DFT results

HfZrTaCu (I4/mmm) / HSE06 (remark: doubtful: the cell and its end members may not have kept one structure) / enthalpy of mixing ΔH_mix from the P4/mmm end members HfZr2Cu and HfTa2Cu: 18.79 meV atom⁻¹